Formula & Space group & System & Theory & Remark & Surface energy γ [J m-2] \\
\hline
YFe4Si2 & P42/mnm & (100) surface, 7.0 Å film & MS-B86bl & doubtful: it includes the strain energy of another functional's geometry & 2.0 \\
Zr$_2$BN(001) & Cmcm & t$_{film}$ = 12.7 Å & HISS & doubtful: it includes the strain energy of another functional's geometry & 2.8 \\
VHf$_2$CN$_2$(11-20) & P3m1 & t$_{film}$ = 7.9 Å & PBEsol & - & 3.0 \\
ZnAg$_3$Y$_4$(110) & P4/mmm & t$_{film}$ = 5.0 Å & HSE06 & doubtful: it includes the strain energy of another functional's geometry & 1.1 \\
Pt$_6$FeV$_2$(10-10) & P-62m & t$_{film}$ = 12.7 Å & r²SCAN+rVV10 & not the ground state; doubtful: it includes the strain energy of another functional's geometry & 2.5 \\
L10 PtV(101) & - & t$_{film}$ = 19.8 Å & HSE06 & doubtful: it includes the strain energy of another functional's geometry & 2.6 \\
Na$_5$BrI$_4$(110) & I4/mmm & t$_{film}$ = 12.7 Å & r2SCAN & - & 0.1 \\
BaSrZn2Sn2 & P-3m1 & (11-20) surface, 9.2 Å film & r²SCAN+SOC & doubtful: it includes the strain energy of another functional's geometry & 0.8 \\
Al$_2$IrTi(100) & I-4m2 & t$_{film}$ = 5.8 Å & vdW-DF-cx & doubtful: it includes the strain energy of another functional's geometry & 2.3 \\
AlFe$_3$Y$_2$(10-10) & P6$_3$/mmc & t$_{film}$ = 4.5 Å & PBEsol+SOC & doubtful: it includes the strain energy of another functional's geometry & 1.3 \\
Al$_2$SiSe(110) & I-42d & t$_{film}$ = 6.0 Å & r2SCAN & - & 0.8 \\
Zn$_2$MgO$_3$(010) & Cc & t$_{film}$ = 4.8 Å & PBEsol & - & 1.2 \\
IrCo2 & P-6m2 & (11-20) surface, 6.5 Å film & r2SCAN & not the ground state; doubtful & 2.5 \\
Sc3C & R-3m & (11-20) surface, 9.8 Å film & HISS & doubtful: it includes the strain energy of another functional's geometry & 1.6 \\
VCs$_2$OF$_5$(100) & I4mm & t$_{film}$ = 9.3 Å & r2SCAN & - & 0.2 \\
RuTi$_4$(10-10) & R-3m & t$_{film}$ = 7.7 Å & r2SCAN & - & 2.4 \\
Ti$_2$FeSi$_2$(100) & P4/mbm & t$_{film}$ = 12.0 Å & BEEF-vdW & doubtful: it includes the strain energy of another functional's geometry & 2.4 \\
AlGa$_5$N$_3$As$_3$(10-10) & P31m & t$_{film}$ = 16.0 Å & r2SCAN & - & -0.3 \\
Cr$_2$ScTe$_4$(001) & C2/m & t$_{film}$ = 6.1 Å & PBEsol+SOC & - & 0.8 \\
Al$_2$Ag$_2$La(100) & I4/mmm & t$_{film}$ = 9.0 Å & SOGGA & doubtful: it includes the strain energy of another functional's geometry & 1.3 \\
MnP-type FeAs(001) & - & t$_{film}$ = 5.9 Å & HSE06 & not the ground state; doubtful: it includes the strain energy of another functional's geometry & 0.3 \\
InCuY(10-10) & P-62m & t$_{film}$ = 6.4 Å & HISS & doubtful: it includes the strain energy of another functional's geometry & 1.5 \\
CuNb$_2$Ti(110) & P4mm & t$_{film}$ = 6.9 Å & r2SCAN & - & 2.1 \\
InZr$_5$(010) & Cmmm & t$_{film}$ = 20.4 Å & r²SCAN+D3(BJ) & doubtful: it includes the strain energy of another functional's geometry & 2.1 \\
TiTa8 & I4/mmm & (110) surface, 13.9 Å film & EAM (force field) & - & 2.1 \\
CdCa$_2$As$_2$(010) & Cmc2$_1$ & t$_{film}$ = 16.2 Å & r²SCAN+SOC & doubtful: it includes the strain energy of another functional's geometry & 0.8 \\
Sc$_2$N(001) & I4$_1$/amd & t$_{film}$ = 9.5 Å & PET-OMAD-S (machine-learned potential) & - & 1.2 \\
SnZr$_2$Mg(100) & I4/mmm & t$_{film}$ = 8.6 Å & LDA & doubtful: it includes the strain energy of another functional's geometry & 1.5 \\
ScGe & Pnma & (001) surface, 5.4 Å film & PBEsol & - & 1.7 \\
TiTa2Ge2 & P4/mbm & (100) surface, 6.7 Å film & PET-MAD-S 1.6 (machine-learned potential) & - & 2.5 \\
K2Li2HfSe4 & C2/m & (010) surface, 4.0 Å film & r2SCAN & - & 0.3 \\
Au7Ag2In2 & C2/m & (110) surface, 18.6 Å film & PET-OMAD-S (machine-learned potential) & - & 1.0 \\